Simulation summary

Formula & System & Functional & Remark & Result \\
\hline
bare Ru(0001) & reaction Ru(EtCp)2 → C14H17Ru* + H* (by C-H scission; Ru(EtCp)2 = bis(ethylcyclopentadienyl)ruthenium) at a full inhibitor layer of phenol (bound by phenol → C6H5O* + ½ H2; 2.5 per nm²), less one molecule per cell,, 1.57 nm² cell & rev-vdW-DF2//r²SCAN+rVV10 & not checked against measurements; an unconfirmed saddle & transition-state energy (relative to the separated reactants) 0.05 eV; activation barrier (from the adsorbed state) 0.93 eV; shift of the transition-state energy by the inhibitor (inhibited less uninhibited surface, each at its best site) 1.88 eV \\
TiN(111), with a full layer of NH in the places of the next N & reaction N-H* + MoOCl4 → N-MoOCl3* + HCl, 0.93 nm² cell & optB88-vdW//r²SCAN+rVV10 & r2SCAN+rVV10 missed its lab check on barriers; its electronic state is in doubt; the path was followed in a higher electronic state; the saddle may be that of another motion & transition-state energy (relative to the separated reactants) -0.42 eV \\
bare W(110) & reaction Hf(NO3)4 → HfN4O12* (with its ring open) at a full inhibitor layer of aniline (bound by aniline → C6H6N* + ½ H2; 2.7 per nm²), 1.48 nm² cell & rev-vdW-DF2//r²SCAN+rVV10 & not checked against measurements; from a constrained structure, not a true saddle; the inhibitors move aside, over an unknown barrier & transition-state energy (relative to the separated reactants) -2.38 eV \\
amorphous HfO$_2$ with 6.7 OH/nm² & reaction [C6H6O3P]* + HfCl4 → Cl* + [C6H6O3P]HfCl3* at a full inhibitor layer of phenylphosphonic acid (bound by PhPO3H2 + OH* → PC6H5O3* + H* + H2O; 3.3 per nm²), slab cell with a surface area of 1.19 nm² & optB88-vdW//r²SCAN+rVV10 & not checked against measurements; one patch of a glass that a learned potential made; the top may be a constrained point on the way into the layer; the top of the way in, as none of the reaction's own was located & transition-state energy (relative to the separated reactants) -0.59 eV \\
amorphous Al$_2$O$_3$ with 7.2 OH/nm² & reaction GeCl4 → GeCl3* + Cl* (with one of the surface's OH pulled off it and onto the Ge, so that the unit has no bond to the surface), slab cell with a surface area of 1.11 nm² & HSE06-D3(BJ)//r²SCAN+rVV10 & r2SCAN+rVV10 missed its lab check on barriers; a lower path may exist; one patch of a glass that a learned potential made; the saddle may be that of another motion; the slab has a lower form & transition-state energy (relative to the separated reactants) -0.11 eV \\
SiOCH model surface of methylated a-SiO$_2$ (2.8 Si-CH$_3$/nm², 1.4 OH/nm²) & reaction O-H* + Ru(EtCp)2 → O-Ru(EtCp)* + EtCpH (Ru(EtCp)2 = bis(ethylcyclopentadienyl)ruthenium) at a full inhibitor layer of (3-aminopropyl)triethoxysilane (bound by APTES + H* → SiC7H18NO2* + C2H6O; 0.7 per nm²), slab cell with a surface area of 1.45 nm² & r²SCAN+rVV10 & not checked against measurements; one patch of a glass that a learned potential made; the slab may have a lower form & transition-state energy (relative to the separated reactants) 1.95 eV; activation barrier (from the adsorbed state) 2.76 eV; shift of the transition-state energy by the inhibitor (inhibited less uninhibited surface, each at its best site) 0.77 eV; reaction energy (from the separated reactants to the adsorbed products) 1.18 eV; reaction energy (from the separated reactants to the separated products) 2.65 eV \\
Si$_{0.5}$Ge$_{0.5}$(100) surface in which each Si–Ge dimer has OH on Si and H on Ge, with the OH alternating between the two sides of the row & reaction Ru(tmm)(CO)3 → Ru(tmm)(CO)2* + CO (Ru(tmm)(CO)3 = tricarbonyl(trimethylenemethane)ruthenium) at a full inhibitor layer of (dimethylamino)trimethylsilane (bound by SiMe3(NMe2) + H* → SiC3H9* + C2H7N; 3.3 per nm²), slab cell with a surface area of 1.22 nm² & ωB97M-V//r²SCAN+rVV10 & not checked against measurements; from a constrained structure, not a true saddle; one random arrangement of the alloy & transition-state energy (relative to the separated reactants) 5.72 eV; activation barrier (from the adsorbed state) 6.25 eV; shift of the transition-state energy by the inhibitor (inhibited less uninhibited surface, each at its best site) 4.75 eV \\
clean Cu(111) & reaction C2H2N3* + H2O → triazole + OH* at a full inhibitor layer of 1,2,4-triazole (bound by triazole → C2H2N3* + ½ H2; 5.4 per nm²), slab cell with a surface area of 1.48 nm² & rev-vdW-DF2//r²SCAN+rVV10 & r2SCAN+rVV10 missed its lab check on layers' densities and losses; from a constrained structure, not a true saddle & transition-state energy (relative to the separated reactants) 0.09 eV \\
bare Mo(110) & reaction MoO2Cl2 → MoO2Cl* + Cl* at a full inhibitor layer of octylphosphonic acid (bound by OctPO3H2 → PC8H18O3* + ½ H2; 5.9 per nm²), 1.54 nm² cell & r²SCAN+rVV10 & not checked against measurements; its electronic state is in doubt; the inhibitors move aside, over an unknown barrier; the top may be a constrained point on the way into the layer & transition-state energy (relative to the separated reactants) 5.79 eV \\
bare Co(0001) & reaction [C3H9O3Si]* + HfCl4 → Cl* + [C3H9O3Si]HfCl3* at a full inhibitor layer of trimethoxy(propyl)silane (bound by Si(nPr)(OMe)3 → SiC6H15O3* + ½ H2; 1.4 per nm²), less one molecule per cell,, 1.47 nm² cell & optB88-vdW//r²SCAN+rVV10 & not checked against measurements; a higher saddle may lie on the way; from a constrained structure, not a true saddle & transition-state energy (relative to the separated reactants) -2.20 eV \\
amorphous Si$_3$N$_4$ with surface densities of 4.3 NH$_2$ and 4.3 NH per nm² & reaction [C6H5O]* + HfCl4 → Cl* + [C6H5O]HfCl3 at a full inhibitor layer of phenol (bound by phenol → C6H5O* + H*; 1.7 per nm²), less one molecule per cell,, slab cell with a surface area of 1.16 nm² & ωB97M-V//r²SCAN+rVV10 & not checked against measurements; an unconfirmed saddle; its edge-sharing tetrahedra may be unusually reactive; one patch of a glass that a learned potential made; the slab has a lower form & transition-state energy (relative to the separated reactants) 0.08 eV; activation barrier (from the adsorbed state) 2.22 eV \\